Calculated properties

According to DFT (r2SCAN), a (11-20) slab of Al5P3As2 (space group R3m) (5.9 Å thick) (remark: doubtful: it includes the strain energy of another functional's geometry) has a surface energy γ of 1.02 J/m^2.
At the DFT-LDA level, a (0001) slab of hexagonal close-packed Zn (10.2 Å thick) (remark: doubtful) shows a DOS within ~0.4 eV of E_F of 0.200 states/eV per atom.